Calculated properties

Formula & Symmetry & Case & Functional & Remark & Result \\
\hline
monoclinic hafnia & - & tungsten–vacancy complex (W$_{Hf}$–V$_{O}$), O site, CN = 4 (Hf), d$_{avg}$ = 2.20 Å, M = 1 μB (q = +1), 2 μB (q = 0) & HISS & the host also self-traps holes; such values missed their lab check & emission width at 0 K (hole capture at charge 0) 0.50 eV \\
the second transition state in the aqueous cleavage of the Si-Si bond of Si(OH)3-SiH2PH2 (a cluster model of phosphorus-doped silicon) by HF2⁻ & - & 3 further explicit waters, etchant at 1 mol/L, associative path; at this point: Si-Si breaks & B3LYP-D4/C-PCM & - & Si-Si distance (bond to the leaving group) 3.122 Å; magnitude of the imaginary frequency 122 cm-1 \\
hydroxylated hexagonal La2O3(0001), with 10.0 OH per nm² & - & band of the Mo-O stretch of O bonded to La and Mo (one mode per cell) at the reacting site after the step O-H* + MoO2Cl2 → O-MoO2Cl* + HCl, 1.2 nm² cell & r²SCAN+rVV10 & one of several forms of this termination; the product may have lower forms & mean length of the stretching bonds 1.749 Å; Cartesian force constant between the bond's two atoms (along the bond) 35.6 eV/Å²; share of the named motion in the band 64 % \\
rhodium metal & #225 & (111) cleavage through a layer of substitutional Nb on Rh sites, Γ_Nb = 4.0 nm⁻² (1 per 4 primitive 2D cells), cell charge q = 0, cleaved between atomic planes spaced by 2.19 Å & RPBE on rescaled r²SCAN geometries & not checked against measurements; may be of another magnetic state & relaxed work of separation (both faces together) 3.91 J/m² \\
aluminum arsenide & - & nickel-on-aluminum substitution (Ni$_{Al}$), neutral charge state, spin magnetic moment 3 μ$_{B}$ & DFT (PBEsol) & - & on-site force constant of Ni (softest direction) 8.7 eV/Å²; on-site force constant of Ni (intermediate direction) 8.8 eV/Å²; on-site force constant of Ni (stiffest direction) 8.8 eV/Å² \\
the aqueous equilibrium [Hg(C2H8N2)(H2O)4]²⁺ + C2H8N2 ⇌ [Hg(C2H8N2)2]²⁺ + 4 H2O & - & ligand, in any protonation state: ethylenediamine & PBE0-D3(BJ)/SMD//B3LYP-D4 with 12 explicit outer waters & the same calculation in ωB97M-V/SMD missed its lab check; the method's mean absolute error on like measurements is 3.3 log units; a structure keeps a stray imaginary mode & log10 of the binding constant at 25 °C 15.0 \\
amorphous indium zinc oxide with an atomic In:Zn ratio of 2:1 & - & O atom (neighbours In at 2.11 Å (which has 5 O), In at 2.15 Å (6 O), In at 2.26 Å (6 O); 2.81 Å from the defect) at an O vacancy with one H 2.5 Å away (charge -1; as H on metal; the missing O was bonded to 4 In; the metals nearest to the vacant site are In at 1.6 Å, In at 1.9 Å, In at 2.4 Å, In at 2.6 Å and Zn at 3.6 Å) & HSE06 on r²SCAN geometries & such values missed their lab check; a learned potential made the glass; it may ionize in a larger cell; metals trap two of the electrons, and in HSE06 such forms are almost never as stable as charge +1 & quadrupole coupling C_Q of ¹⁷O 3.28 MHz; field-gradient asymmetry η 0.25 \\
fluorinated monoclinic ZrO2(-111), with 18.0 F per nm² & - & ligand transfer F* + AlH(CH3)2 → H* + AlF(CH3)2, which hands H to a top Zr atom (originally bonded to 5 F and 3 O), 1.33 nm² cell & transition-state theory on HSE06-D3(BJ)//r²SCAN+rVV10 & r2SCAN+rVV10 missed its lab check on barriers; a higher saddle may lie on the way; a lower path may exist; the products lie above the transition state; the saddle may be that of another motion; the starting site has a lower form; the surface is metastable, as it has a lower form & log10 of the rate constant of crossing the barrier in s⁻¹ (from the adsorbed state, 150 °C) 3.7; log10 of the rate constant of crossing the barrier in s⁻¹ (from the adsorbed state, 250 °C) 5.4; log10 of the rate constant of crossing the barrier in s⁻¹ (from the adsorbed state, 350 °C) 6.5 \\